Formula & Space group & System & Theory & Remark & Result \\
\hline
cubic MgSe$_{4}$Zn$_{3}$ & P$\bar{4}$3m & Ir dopant on a Zn site (IrZn), alloy with ordered site occupancies, growth conditions best suited to forming the defect, μ_Ir − μ_Ir(elemental) = 0 eV, μ_Zn − μ_Zn(elemental) = -1.08 eV & r²SCAN with HSE06 band edges & not checked against measurements & formation energy with Fermi level at valence band top (charge +2) 1.23 eV; formation energy with Fermi level at valence band top (charge +1) 1.63 eV; formation energy with Fermi level at valence band top (charge 0) 2.54 eV; formation energy with Fermi level at valence band top (charge -1) 4.88 eV; formation energy with Fermi level at valence band top (charge -2) 7.55 eV; formation energy with Fermi level at valence band top (charge -3) 10.90 eV \\
luzonite AlAs$_{4}$Ga$_{3}$ & - & Pt dopant on an Al site (PtAl), chemically ordered alloy, elemental reservoirs (Δμ$_{i}$ = 0 for all species) & HSE & a hybrid suits this metal reservoir poorly; not checked against measurements & formation energy with Fermi level at valence band top (charge +1) 1.88 eV; formation energy with Fermi level at valence band top (charge -2) 4.41 eV \\
ferroelectric lithium tantalate & R3c & Pd dopant on a Ta site (PdTa), optimal growth conditions for doping, Pd at -0.08 eV and Ta at -8.51 eV on a chemical-potential scale where the pure elements are 0 & r²SCAN with HSE06 band edges + a polaron self-interaction correction & not checked against measurements & formation energy with Fermi level at valence band top (charge 0) 3.06 eV \\
monoclinic arsenic triselenide & P2$_{1}$/c & Ir dopant on an As site (IrAs), 3-fold Se-coordinated 4e site, d$_{avg}$ = 2.43 Å, growth conditions minimizing the formation energy, μ_Ir = -1.54 eV and μ_As = -0.34 eV with the elemental references set to zero & r²SCAN+rVV10 with HSE06 band edges & a lower state may be missing; not checked against measurements & formation energy with Fermi level at valence band top (charge +2) 2.24 eV; formation energy with Fermi level at valence band top (charge 0) 2.50 eV; formation energy with Fermi level at valence band top (charge -1) 3.95 eV; formation energy with Fermi level at valence band top (charge -2) 5.22 eV; formation energy with Fermi level at valence band top (charge -3) 6.94 eV; formation energy with Fermi level in mid gap 2.50 eV \\
wurtzite beryllium oxide & - & Re dopant on a Be site (ReBe), optimal growth conditions for doping, Re at 0 eV and Be at -3.48 eV on a chemical-potential scale where the pure elements are 0 & r²SCAN with HSE06 band edges & not checked against measurements & formation energy with Fermi level at valence band top (charge +1) 2.94 eV; formation energy with Fermi level at valence band top (charge 0) 8.30 eV; formation energy with Fermi level at valence band top (charge -1) 14.88 eV; formation energy with Fermi level at valence band top (charge -2) 22.68 eV; formation energy with Fermi level in mid gap 7.72 eV \\
monoclinic HfO2 & P21/c & P on O's site, on the 4e site with 3 Hf + 1 O neighbours at a mean 2.19 Å, in the growth that favours it most, with chemical potentials relative to the elements of -0.16 eV for P and -4.35 eV for O & r²SCAN with HSE06 band edges & not checked against measurements & formation energy with Fermi level at valence band top (charge -2) 13.48 eV \\
gallium antimonide (GaSb) & - & Re dopant on a Ga site (ReGa), optimal growth conditions for doping, Re at 0 eV and Ga at -0.42 eV on a chemical-potential scale where the pure elements are 0 & r²SCAN+rVV10 with HSE06 band edges & an unsure finite-size correction; not checked against measurements & formation energy with Fermi level at valence band top (charge +2) 3.36 eV; formation energy with Fermi level at valence band top (charge +1) 3.04 eV; formation energy with Fermi level at valence band top (charge 0) 3.02 eV; formation energy with Fermi level at valence band top (charge -1) 3.86 eV; formation energy with Fermi level in mid gap 3.02 eV \\
magnesium aluminate spinel & Fd$\bar{3}$m & interstitial Ni atom ($\mathrm{Ni_{i}}$), best-case growth conditions for incorporation, μ_Ni = 0 eV with the elemental standard state as zero & r²SCAN with HSE06 band edges & a lower state may be missing; an unsure finite-size correction; not checked against measurements & formation energy with Fermi level at valence band top (charge +4) -3.77 eV; formation energy with Fermi level at valence band top (charge +3) -3.26 eV \\
rhombohedral PZT 50/50 (Pb$_{2}$ZrTiO$_{6}$) & R3m & interstitial Cr atom ($\mathrm{Cr_{i}}$), μ$_{i}$ = μ$_{i}$(pure element) for every species & HSE & a lower state may be missing; a hybrid suits this metal reservoir poorly; not checked against measurements & formation energy with Fermi level at valence band top (charge 0) 1.89 eV \\
orthorhombic tantalum(V) nitride & - & Ir dopant on a Ta site (IrTa), occupying 8f with 6 N neighbours averaging 2.09 Å, Ir at -0.44 eV and Ta at -1.68 eV relative to the elemental phases & r²SCAN with HSE06 band edges & not checked against measurements & formation energy with Fermi level at valence band top (charge -1) 6.91 eV; formation energy with Fermi level at valence band top (charge -2) 8.46 eV; formation energy with Fermi level in mid gap 5.78 eV \\
tetragonal barium titanate & - & Mo dopant on a Ba site (MoBa), optimal growth conditions for doping, Mo at 0 eV and Ba at -3.59 eV on a chemical-potential scale where the pure elements are 0 & r²SCAN with HSE06 band edges & the perfect host is probably unstable at 0 K; not checked against measurements & formation energy with Fermi level at valence band top (charge +1) -0.49 eV \\
cristobalite-like germanium diselenide & I$\bar{4}$2d & Bi dopant on a Se site (BiSe), optimal growth conditions for doping, Bi at -0.46 eV and Se at -0.42 eV on a chemical-potential scale where the pure elements are 0 & r²SCAN+rVV10 with HSE06 band edges & not converged with the cell's size; not checked against measurements & formation energy with Fermi level at valence band top (charge +2) 0.79 eV; formation energy with Fermi level at valence band top (charge +1) 0.25 eV; formation energy with Fermi level at valence band top (charge 0) 1.29 eV; formation energy with Fermi level at valence band top (charge -1) 2.94 eV; formation energy with Fermi level in mid gap 1.29 eV \\
galena (lead sulfide) & - & interstitial K atom ($\mathrm{K_{i}}$), best-case growth conditions for incorporation, μ_K = -1.47 eV with the elemental standard state as zero & r²SCAN+rVV10 with HSE06 band edges & a lower state may be missing; not checked against measurements & formation energy with Fermi level at valence band top (charge +1) 1.74 eV; formation energy with Fermi level in mid gap 2.14 eV \\
cubic AlGa$_{3}$P$_{4}$ & P$\bar{4}$3m & Ca dopant on an Al site (CaAl), chemically ordered alloy, elemental reservoirs (Δμ$_{i}$ = 0 for all species) & HSE & not converged with the cell's size; not checked against measurements & formation energy with Fermi level at valence band top (charge 0) 2.22 eV \\
tetragonal zinc orthostannate (Zn$_{2}$SnO$_{4}$) & P4$_{1}$22 & La dopant on a Sn site (LaSn), optimal growth conditions for doping, La at -8.19 eV and Sn at -3.41 eV on a chemical-potential scale where the pure elements are 0 & r²SCAN with HSE06 band edges + a polaron self-interaction correction & not checked against measurements & formation energy with Fermi level at valence band top (charge 0) 4.11 eV \\
rhombohedral LaAlO3 & R-3c & interstitial As, in the growth that favours it most, with chemical potentials relative to the elements of 0 eV for As & r²SCAN with HSE06 band edges & a lower state may be missing; the guest may have taken a host atom's site; an unsure finite-size correction; not checked against measurements & formation energy with Fermi level at valence band top (charge +5) -2.09 eV \\
3R-molybdenum disulfide & - & Pd dopant on a Mo site (PdMo), optimal growth conditions for doping, Pd at -0.85 eV and Mo at -2.79 eV on a chemical-potential scale where the pure elements are 0 & r²SCAN+rVV10 with HSE06 band edges & not checked against measurements & formation energy with Fermi level at valence band top (charge +1) 3.11 eV; formation energy with Fermi level at valence band top (charge 0) 3.24 eV \\
tetragonal AlGaSb$_{2}$ & P$\bar{4}$m2 & Er dopant on an Al site (ErAl), alloy with ordered site occupancies, growth conditions best suited to forming the defect, μ_Er − μ_Er(elemental) = -2.23 eV, μ_Al − μ_Al(elemental) = -0.06 eV & r²SCAN+rVV10 with HSE06 band edges & the defect may not keep this charge in a larger cell; the guest's 4f shell is frozen; not checked against measurements & formation energy with Fermi level at valence band top (charge -1) 3.88 eV \\
hexagonal germanium dioxide & - & interstitial Fe atom ($\mathrm{Fe_{i}}$), best-case growth conditions for incorporation, μ_Fe = -0.33 eV with the elemental standard state as zero & r²SCAN with HSE06 band edges & a lower state may be missing; not checked against measurements & formation energy with Fermi level at valence band top (charge +2) -5.29 eV; formation energy with Fermi level at valence band top (charge +1) -1.30 eV; formation energy with Fermi level at valence band top (charge 0) 3.65 eV; formation energy with Fermi level at valence band top (charge -1) 7.97 eV; formation energy with Fermi level at valence band top (charge -2) 13.60 eV; formation energy with Fermi level in mid gap 0.19 eV \\
monoclinic Al$_{7}$InN$_{8}$ & Cm & interstitial Pt atom ($\mathrm{Pt_{i}}$), ordered alloy, Pt chemical potential of -1.88 eV with respect to elemental platinum & r²SCAN with HSE06 band edges & a lower state may be missing; an unsure finite-size correction; not checked against measurements & formation energy with Fermi level at valence band top (charge +4) 3.81 eV; formation energy with Fermi level at valence band top (charge +3) 4.44 eV; formation energy with Fermi level at valence band top (charge +2) 4.99 eV \\
cubic AlAs$_{8}$Ga$_{7}$ & F$\bar{4}$3m & Fe dopant on an Al site (FeAl), alloy with ordered site occupancies, growth conditions best suited to forming the defect, μ_Fe − μ_Fe(elemental) = -0.04 eV, μ_Al − μ_Al(elemental) = -1.07 eV & r²SCAN with HSE06 band edges & not checked against measurements & formation energy with Fermi level at valence band top (charge 0) 0.92 eV; formation energy with Fermi level at valence band top (charge -1) 1.64 eV; formation energy with Fermi level at valence band top (charge -2) 3.27 eV; formation energy with Fermi level in mid gap 0.90 eV \\
orthorhombic MgO$_{2}$Zn & Pmc2$_{1}$ & Er dopant on a Mg site (ErMg), ordered alloy, μ(Er) = 0 eV, μ(Mg) = 0 eV, with μ = 0 for each pure element & r²SCAN with HSE06 band edges + a hydrogenic model with r²SCAN's band mass & the guest's 4f shell is frozen; not checked against measurements & formation energy with Fermi level at valence band top (charge 0) -0.45 eV \\
tetragonal MgSe$_{2}$Zn & P$\bar{4}$m2 & Mn dopant on a Mg site (MnMg), alloy with ordered site occupancies, growth conditions best suited to forming the defect, μ_Mn − μ_Mn(elemental) = -1.79 eV, μ_Mg − μ_Mg(elemental) = -2.75 eV & r²SCAN+rVV10 with HSE06 band edges & not checked against measurements & formation energy with Fermi level at valence band top (charge +1) -0.31 eV; formation energy with Fermi level at valence band top (charge 0) 0.02 eV; formation energy with Fermi level in mid gap 0.02 eV \\
tetragonal Al$_{2}$AsSb & P$\bar{4}$m2 & C dopant on a Sb site (CSb), alloy with ordered site occupancies, growth conditions best suited to forming the defect, μ_C − μ_C(elemental) = 0 eV, μ_Sb − μ_Sb(elemental) = -0.09 eV & r²SCAN+rVV10 with HSE06 band edges & not checked against measurements & formation energy with Fermi level at valence band top (charge -1) 1.93 eV; formation energy with Fermi level in mid gap 1.26 eV \\
Aurivillius-phase SrBi2Ta2O9 & Cmc21 & B on O's site, on the 8b site with 1 Ta neighbours at a mean 1.89 Å, with the pure elements as reservoirs & HSE & a lower state may be missing; not checked against measurements & formation energy with Fermi level at valence band top (charge -3) 16.69 eV \\
ferroelectric lithium niobate & - & interstitial Mo atom ($\mathrm{Mo_{i}}$), best-case growth conditions for incorporation, μ_Mo = 0 eV with the elemental standard state as zero & r²SCAN with HSE06 band edges & a lower state may be missing; the guest may have taken a host atom's site; not checked against measurements & formation energy with Fermi level at valence band top (charge +2) -5.39 eV \\
orthorhombic silicon carbodiimide nitride (Si$_{2}$CN$_{4}$) & Aea2 & Sn dopant on a C site (SnC), growth conditions Δμ_Sn = 0 eV and Δμ_C = 0 eV, measured from the elemental solids or gases & r²SCAN with HSE06 band edges & the host itself is unstable; the chemical potentials are unsure; not converged with the cell's size; an unsure finite-size correction; not checked against measurements & formation energy with Fermi level at valence band top (charge +3) 3.18 eV \\
Al8SbAs7 & F-43m & Zr on Al's site, an ordered alloy, on the 16e site with 4 As neighbours at a mean 2.48 Å, in the growth that favours it most, with chemical potentials relative to the elements of -1.6 eV for Zr and -0.17 eV for Al & r²SCAN with HSE06 band edges & not checked against measurements & formation energy with Fermi level at valence band top (charge +1) 1.11 eV; formation energy with Fermi level at valence band top (charge -1) 4.30 eV; formation energy with Fermi level in mid gap 1.93 eV \\
cubic CdMg$_{3}$Te$_{4}$ & P$\bar{4}$3m & C dopant on a Mg site (CMg), alloy with ordered site occupancies, growth conditions best suited to forming the defect, μ_C − μ_C(elemental) = 0 eV, μ_Mg − μ_Mg(elemental) = -1.96 eV & r²SCAN+rVV10 with HSE06 band edges & not checked against measurements & formation energy with Fermi level at valence band top (charge +2) 3.62 eV; formation energy with Fermi level at valence band top (charge +1) 4.14 eV; formation energy with Fermi level at valence band top (charge 0) 5.13 eV; formation energy with Fermi level at valence band top (charge -1) 7.37 eV; formation energy with Fermi level at valence band top (charge -2) 9.72 eV; formation energy with Fermi level in mid gap 5.13 eV \\
HfSiO4 & I41/amd & Er on Hf's site, in the growth that favours it most, with chemical potentials relative to the elements of -8.44 eV for Er and -9.45 eV for Hf & r²SCAN with HSE06 band edges + a polaron self-interaction correction & the guest's 4f shell is frozen; not checked against measurements & formation energy with Fermi level at valence band top (charge 0) 2.10 eV \\
rhombohedral bismuth selenide & - & interstitial B atom ($\mathrm{B_{i}}$), best-case growth conditions for incorporation, μ_B = -0.02 eV with the elemental standard state as zero & r²SCAN+rVV10 with HSE06 band edges & a lower state may be missing; not checked against measurements & formation energy with Fermi level at valence band top (charge +3) -0.19 eV; formation energy with Fermi level at valence band top (charge +1) 1.19 eV; formation energy with Fermi level in mid gap 1.02 eV \\
GaAl7N8 & Cm & K on Ga's site, an ordered alloy, in the growth that favours it most, with chemical potentials relative to the elements of -0.18 eV for K and -0.27 eV for Ga & r²SCAN with HSE06 band edges + a polaron self-interaction correction & not converged with the cell's size; not checked against measurements & formation energy with Fermi level at valence band top (charge -1) 9.20 eV \\